When InRuLa3 (#161) is calculated with LDA, the density of states within about 0.4 eV of the Fermi energy is 0.863 states/eV per atom.